DFT results

ordered CdS$_{0.5}$Se$_{0.5}$ [P3m1], point defect V$_\text{Cd}$[0] (site 2 of 6), 36-atom cell, from the pure elements | DFT-PBEsol | defect formation enthalpy ΔH$_f$: 3.69 eV
RuPdSi4 [R-3m], neutral Ru vacancy, 24-atom cell, from the pure elements | PET-OMat-S (machine-learned potential) | defect formation enthalpy ΔH$_f$: 1.74 eV
ordered PbS$_{0.8}$Te$_{0.2}$ [I4/m], point defect Te$_\text{S}$[0], 30-atom cell, from the pure elements | PET-OMat-S (machine-learned potential) | defect formation enthalpy ΔH$_f$: 0.42 eV
HfSnO4 [I41md], neutral O vacancy (next to 2 Hf and 1 Sn), 24-atom cell, from the pure elements | DFT (LDA) (remark: doubtful: it includes the strain energy of another functional's geometry) | defect formation enthalpy ΔH$_f$: 4.81 eV
zinc blende CZr, point defect O$_\text{i}$[0], 32-atom cell, C-rich | DFT (LDA) | defect formation enthalpy ΔH$_f$: -2.58 eV
Mg5ZnO6 [P2/m], neutral Mg vacancy (site 2 of 3), 24-atom cell, from the pure elements | rSCAN (remark: doubtful: it includes the strain energy of another functional's geometry) | defect formation enthalpy ΔH$_f$: 9.09 eV
AlN, neutral N-on-Al antisite in a sheet, 32-atom cell, N-rich | DFT-PBE | defect formation enthalpy ΔH$_f$: 6.72 eV
ordered Ga$_{0.75}$Al$_{0.25}$As [P3m1], point defect V$_\text{As}$[0] (site 1 of 4), 32-atom cell, from the pure elements | DFT-PBEsol (remark: doubtful: it includes the strain energy of another functional's geometry) | defect formation enthalpy ΔH$_f$: 3.77 eV
InLiTe$_2$ [P3m1], point defect V$_\text{Te}$[0] (next to 1 In and 3 Li), 36-atom cell, from the pure elements | optB88-vdW (remark: doubtful: it includes the strain energy of another functional's geometry) | defect formation enthalpy ΔH$_f$: 0.69 eV
ordered AlP$_{0.8}$As$_{0.2}$ [R3m], point defect V$_\text{Al}$[0] (site 2 of 5), 70-atom cell, from the pure elements | MACE-MPA-0+D3(BJ) (machine-learned potential) | defect formation enthalpy ΔH$_f$: 3.12 eV
Al$_6$BGaP$_8$ [P-42m], point defect V$_\text{P}$[0] (next to 3 Al and 1 Ga), 32-atom cell, from the pure elements | PBEsol+D3(BJ) (remark: doubtful: it includes the strain energy of another functional's geometry) | defect formation enthalpy ΔH$_f$: 3.82 eV
C$_2$SiW [P3m1], point defect V$_\text{W}$[0] (site 2 of 3), 48-atom cell, from the pure elements | r²SCAN+D3(BJ) | defect formation enthalpy ΔH$_f$: 2.45 eV
ordered In$_{0.125}$Ga$_{0.875}$As [P1], point defect V$_\text{Ga}$[0] (site 7 of 7), 32-atom cell, from the pure elements | DFT-PBEsol | defect formation enthalpy ΔH$_f$: 2.91 eV
Al$_2$As$_3$Ga [C2/m], point defect As$_\text{Ga}$[0], 30-atom cell, from the pure elements | WC (remark: doubtful: it includes the strain energy of another functional's geometry) | defect formation enthalpy ΔH$_f$: 0.44 eV
2H-MoTe2 [P63/mmc], neutral Te vacancy, 24-atom cell, Mo-rich | DFT (LDA) (remark: doubtful: it includes the strain energy of another functional's geometry) | defect formation enthalpy ΔH$_f$: 2.89 eV
NbC [I4/mmm], neutral Nb vacancy, under -0.8% of biaxial strain in the (001) plane, 32-atom cell, Nb-rich | DFT-PBEsol | defect formation enthalpy ΔH$_f$: 5.08 eV
NbPSi [P4/nmm], point defect V$_\text{P}$[0], 24-atom cell, from the pure elements | DFT (LDA) (remark: doubtful: it includes the strain energy of another functional's geometry) | defect formation enthalpy ΔH$_f$: 2.92 eV
LaPd$_5$ [P6/mmm], point defect V$_\text{Pd}$[0] (6-fold site), 36-atom cell, Pd-rich | DFT-PBE | defect formation enthalpy ΔH$_f$: 0.96 eV
O$_6$Si$_2$Ti [C2], point defect Si$_\text{Ti}$[0], 36-atom cell, from the pure elements | SevenNet-l3i5+D3(BJ) (machine-learned potential) | defect formation enthalpy ΔH$_f$: 0.44 eV
SnSi4C5 [R3m], neutral Si-on-Sn antisite, 40-atom cell, from the pure elements | MACE-MPA-0 (machine-learned potential) | defect formation enthalpy ΔH$_f$: -2.63 eV
B2 RhSc [Pm-3m], point defect V$_\text{Rh}$[0], 32-atom cell, Rh-rich | r²SCAN+D3(BJ)-ATM | defect formation enthalpy ΔH$_f$: 2.61 eV
Al$_2$As$_7$Ga$_5$ [Cm], point defect As$_\text{i}$[0], 42-atom cell, from the pure elements | DFT (LDA) (remark: doubtful: it includes the strain energy of another functional's geometry) | defect formation enthalpy ΔH$_f$: 2.88 eV
MoN$_8$Nb$_7$ [Pmm2], point defect V$_\text{Nb}$[0] (site 5 of 5), 32-atom cell, from the pure elements | DFT-r2SCAN | defect formation enthalpy ΔH$_f$: 2.50 eV
AlMo$_6$Si [Pm-3], point defect V$_\text{Al}$[0], 32-atom cell, from the pure elements | PET-MAD-S 1.6 (machine-learned potential) | defect formation enthalpy ΔH$_f$: 3.89 eV
PtSiTi [Pnma], point defect V$_\text{Si}$[0], 24-atom cell, from the pure elements | DFT-PBEsol | defect formation enthalpy ΔH$_f$: 3.21 eV
CdMg$_3$S$_3$Te [P3m1], point defect V$_\text{S}$[0] (next to 3 Cd and 1 Mg), 32-atom cell, from the pure elements | DFT-PBEsol | defect formation enthalpy ΔH$_f$: 3.20 eV
CuV2O6 [P-1], neutral O vacancy (site 3 of 3), 36-atom cell, from the pure elements | r²SCAN+D3(BJ)-ATM (remark: doubtful: it includes the strain energy of another functional's geometry) | defect formation enthalpy ΔH$_f$: 3.31 eV
Mo$_3$S$_2$Se$_6$W [Cm], point defect V$_\text{Mo}$[0] (site 3 of 3), 24-atom cell, from the pure elements | PBE+D3(BJ) | defect formation enthalpy ΔH$_f$: 5.14 eV
NbS$_3$SeW, point defect V$_\text{Nb}$[0] in a sheet, 36-atom cell, from the pure elements | PET-OMat-S (machine-learned potential) | defect formation enthalpy ΔH$_f$: 6.46 eV
HgZn3S4 [Pm], neutral S vacancy (site 3 of 4), under +2% of biaxial strain in the (010) plane ({11-20} on the underlying hexagonal axes), 32-atom cell, from the pure elements | r²SCAN+D4 | defect formation enthalpy ΔH$_f$: 4.37 eV
Rh2O3(III)-type In$_2$O$_3$, point defect O$_\text{i}$[0], 40-atom cell, O-rich | MACE-MPA-0 (machine-learned potential) | defect formation enthalpy ΔH$_f$: 1.53 eV
3C-CSi, point defect V$_\text{Si}$[0], 54-atom cell, C-rich | MACE-MPA-0 (machine-learned potential) | defect formation enthalpy ΔH$_f$: 5.56 eV